1. Ag5(HF2)2F8 (C2/m): GGA-PBEsol electronic permittivity 6.31, lowest optical vibration at Γ 28 cm⁻¹, highest vibration at Γ, with the longitudinal shift 2203 cm⁻¹
2. In4PbBi5 (I-4): r²SCAN volume 40.0 Å³ per atom